Calculations on monoclinic Cu2AlGaCl8 in C2 with optB88-vdW (remark: doubtful: it relaxed to a cell whose proportions differ from the given one's by over 8%) yield a hole mass (harmonic mean over directions) of 4.044 m_e.
When VB2 (P6/mmm) is measured, the resistivity is 23 μΩ cm (AlB2 type). With DFT (r2SCAN), we obtain for hexagonal vanadium diboride a phonon-limited resistivity at 300 K of 8.1 μΩ cm.
With r2SCAN+rVV10, we obtain for monoclinic NiC2N2SeS in Cm (under uniaxial strain of -1.5% in the [010] direction) a longest distance from N to its first shell of neighbours of 1.166 Å and a mean transverse strain of 0.364 %.
Calculations on Ca2SnGeSe4 in P2/m with DFT-PBEsol (remark: doubtful) yield a mean electronic relative permittivity of 10.47 and a long-wavelength refractive index (mean over directions) of 3.236.
Calculations on orthorhombic Sc2Ru2Al in Immm with DFT (r2SCAN) (remark: without LO-TO splitting) yield a highest zone-center phonon frequency of 365 cm-1.
With AM05, we obtain for CsRb3Br3I in Amm2 a mean electron effective mass of 0.37 m_e.
Calculations on monoclinic Rb2NaRhI4Br2 in C2/m with r2SCAN+D3(BJ) yield a calculated band gap of 1.46 eV.
Calculations on hexagonal HfCuGe in P63/mmc with hybrid DFT (HSE06) yield a volume of 16.0 Å³/atom.